r2SCAN on r2SCAN+rVV10 geometries predicts that the reaction Si-Si + HCl → Si-Cl + H-Si of one molecule with one Si-Si bond in Si44O66 model of amorphous SiOₓ with x = 1.5 (local geometry of one site picked for a low-lying saddle point: 2.3 Å bond from the attacked Si (bound to 2 O, 2 Si) to the leaving Si (bound to 3 O, 1 Si, angles to the bond 107°, 108° and 116°)) (remark: barely checked against measurements; the glass is a bond-switching model; other bonds change too; probably about 0.2 eV too low, to judge by coupled cluster on molecules) has a transition-state energy relative to the gas-phase molecule and pristine glass of 0.98 eV and a transition-state energy above the molecule's lowest state beside the bond of 1.13 eV.

rev-vdW-DF2 on r2SCAN+rVV10 geometries predicts that the reaction Ge-Ge + H2O → Ge-OH + H-Ge of one molecule with one Ge-Ge bond in amorphous GeSe (at one 2.59 Å bond picked for a low transition state and for a low product, with the attacked Ge bonded to 2 Se and 1 Ge, and the leaving Ge to 3 Se and 1 Ge at angles of 107°, 116° and 122° to the bond) (remark: barely checked against measurements; a learned potential made the glass; probably about 0.2 eV too low, to judge by coupled cluster on molecules; the highest of 2 saddles) has a transition-state energy relative to the gas-phase molecule and pristine glass of 0.34 eV and a transition-state energy above the molecule's lowest state beside the bond of 0.30 eV.

rev-vdW-DF2 on r2SCAN+rVV10 geometries gives the reaction Si-O + HF → Si-F + H-O of one molecule with one Si-O bond in amorphous Na2Si2O5 (at one 1.67 Å bond picked as typical, with the attacked Si bonded to 4 O, and the leaving O to 2 Si at an angle of 128° to the bond) (remark: barely checked against measurements; a learned potential made the glass; other bonds change too; probably about 0.2 eV too low, to judge by coupled cluster on molecules; the search is unsure in glasses with a metal; the highest of 2 saddles) a transition-state energy relative to the gas-phase molecule and pristine glass of 0.71 eV.

r2SCAN+rVV10 gives the etch step (*NH)2(*O)Si(OH) + HCl(g) → (*NH)2(*O)SiCl + H2O(g) (HCl replacing OH) on Si2N2O (amorphous, surface groups per nm²: 1.7 NH2, 3.4 OH, 3.4 NH) (at the Si atom initially bonded to two O (1.62, 1.66 Å) and two N (1.70, 1.73 Å), 1.62 Å bond cleaved, 1.18 nm² surface cell) (remark: this method missed its lab check on barriers; its edge-sharing tetrahedra may be unusually reactive; one patch of a glass that a learned potential made; one site of one small amorphous model; the surface is metastable, as it has a lower form) a ΔE_TS vs. isolated reactants of 0.84 eV and an energy barrier for the back reaction from the adsorbed product complex of 1.05 eV.

rev-vdW-DF2 on r2SCAN+rVV10 geometries gives the reaction Ga-O + H2 → Ga-H + H-O of one molecule with one Ga-O bond in Ga2O3 (amorphous) (breaking one 1.79 Å bond, chosen for its low saddle-point energy, between an attacked Ga with 4 O ligands and a leaving O linking 2 Ga at an angle of 103°) (remark: barely checked against measurements; a learned potential made the glass; other bonds change too; probably about 0.2 eV too low, to judge by coupled cluster on molecules; the search is unsure in glasses with a metal; reducing the cations instead may be far more favourable; includes a lasting rearrangement of the glass) a transition-state energy relative to the gas-phase molecule and pristine glass of 0.38 eV.

r2SCAN+rVV10 gives the reaction Si-C + H2 → Si-H + H-C of one molecule with one Si-C bond in hydrogenated amorphous silicon carbonitride (SiCN:H) with 21% H (modelled as Si46N32C26H28) (mean over 3 typical bonds) (remark: barely checked against measurements; the glass is a bond-switching model; this glass's gap and easiest reactions may be those of defects; probably about 0.2 eV too low, to judge by coupled cluster on molecules) a transition-state energy relative to the gas-phase molecule and pristine glass of 2.71 eV and a transition-state energy above the molecule's lowest state beside the bond of 2.65 eV.